Formula; Space group; Case; Method; Remark; Change in the relaxed work of separation per O atom (its segregation energy from the crystal to the new surface, negative if it embrittles) [eV]; Relative change in the relaxed work of separation (from the pure crystal's) [%]; Relaxed work of separation (both faces together) [J/m²]
tantalum nitride; P-6m2, hexagonal; (10-10) cleavage through a layer of interstitial O, WC-type structure, 2.95 O per nm² or 1 per 4 primitive cells of the plane, neutral cell, cut between atomic planes 1.70 Å apart, with N outermost on one side and Ta on the other; RPBE on rescaled r2SCAN geometries; "not checked against measurements; may be of another magnetic state; the clean faces are a reconstruction, which may need heat to form"; -2.42; -38.5; 1.792